Simulation summary

orthorhombic BeMgO2 (Pna21, No. 33) by DFT (r2SCAN) => energy separation between the two highest valence bands 0.14 eV